DFT results

[DFT (PBEsol)] YSc2Ni3, thin (110)-oriented layer, about 9 Å thick: work function = 3.36 eV
[revTPSS] PbSn4S5 (I4, No. 79), neutral sulfur antisite on the tin site (S_Sn), 30-atom cell, from the pure elements (remark: doubtful: it includes the strain energy of another functional's geometry): formation energy = 1.28 eV
[r²SCAN+SOC] SnGe (P-1, No. 2), indium replacing tin (In_Sn) (site 2 of 3), 1 in 12 (remark: doubtful: it includes the strain energy of another functional's geometry): substitution energy = 0.22 eV
[DFT (PBEsol)] Co2Zr3Si4 (C2/m, No. 12), hafnium replacing zirconium (Hf_Zr) (13-fold site), 1 in 9: substitution energy = 0.12 eV
[HSE06 hybrid DFT] GeAs2Te4 (R-3m, No. 166): electron effective mass = 0.06 electron masses
[r²SCAN+D3(BJ)+SOC] CsAuSe2S (001) surface (C2/c, No. 15), 7.0 Å film: ionization energy = 5.00 eV
[HSE06 hybrid DFT] LaYNiCu (010) surface (Amm2, No. 38), 7.5 Å film (remark: doubtful: it includes the strain energy of another functional's geometry): surface energy = 1.03 J/m²
[DFT (PBEsol)] La3In2Ge, thin (10-10)-oriented layer, about 9 Å thick (on the ordered crystal's own axes), with Ga for the outermost In: mean distance to the nearest neighbour = 2.974 Å, height between the outermost atoms = 7.183 Å, distance from a replaced site to the nearest atom of the rest of the film = 2.884 Å